Calculated properties

RbBiO₂ (space group C2/c) by DFT-r2SCAN => calculated smallest direct gap 2.43 eV